compound & space group & case & theory & result \\
\hline
τ-AlMn & #123 & Nb$_{\mathrm{Al}}$ defect, 12.5% Nb substitution & r²SCAN & lattice constant a 3.051 Å; c 3.070 Å; mean distance between the dopant and its 12 nearest neighbours 2.788 Å; volume change per atom 6.720 % \\
alpha-PbO & - & Ir$_{\mathrm{Pb}}$ defect, substitution level 1/16 & r2SCAN+rVV10 & lattice constant a 3.973 Å; c 4.994 Å; mean distance between the dopant and its 4 nearest neighbours 1.995 Å; volume change per atom -0.592 % \\
monoclinic V$_2$MgO$_2$F$_6$ & #5 & O$_{\mathrm{i}}^{0}$ defect, 33-site supercell & HSE06 & calculated HOMO-LUMO gap 3.030 eV; net μ$_{spin}$ per cell 6 μB; highest spin magnetic moment among all atomic sites 0.919 μB \\
tetragonal Ba$_3$SiO$_5$ & #140 & Be$_{\mathrm{Si}}$ defect, substitution level 1/4 & r²SCAN & lattice constant a 7.262 Å; c 11.36 Å; mean distance between the dopant and its 4 nearest neighbours 1.621 Å; volume change per atom -0.234 % \\